{"formula": "MgSiSb2", "sg": "Pna21", "xc": "GGA-PBE", "lattice constant a [Å]": 7.564, "b lattice parameter [Å]": 9.034, "unit-cell parameter c [Å]": 7.275, "density ρ [g/cm³]": 3.953, "mean nearest-neighbour distance [Å]": 2.657, "closest atom–atom distance [Å]": 2.597}